DFT results

Ge₂W (P6₂22, hexagonal) was studied in DFT-r2SCAN, where its rigidity modulus equals 109 GPa and its tensile modulus equals 275 GPa. Within DFT-r2SCAN, NaSbSe₂ (C2/c, monoclinic) is found to have a high-frequency dielectric constant ε_∞ of 8.73, a lowest Γ-point optical vibrational wavenumber of 48 cm⁻¹, a frequency of the highest optical mode at the Γ point (LO–TO splitting included) of 220 cm⁻¹ and an average frequency of the IR-active modes of 70 cm⁻¹.